Compound & Symmetry & System & Functional & Remark & Vibrational frequency in the harmonic approximation [cm^-1] \\
\hline
bare Si(001)-2×1 & - & band of the Si-Si stretch of SiH2 bonded to Si (one mode per cell) at the reacting site after the step Si2H6(g) → Si2H5* + H* (at the two atoms of one dimer (bare Si and bare Ge)), 2.4 nm² per periodic cell & r²SCAN+rVV10 & the product may have lower forms & 424 \\
quartz (silicon dioxide) & P3$_{2}$21 & (Mg$_\text{Si}$ + B$_\text{Si}$) complex, charge -1, C1 symmetry, local vibrational mode: the highest of 4 & HSE06 at r²SCAN's lattice & its lab check passed, but had no case like this & 1407 \\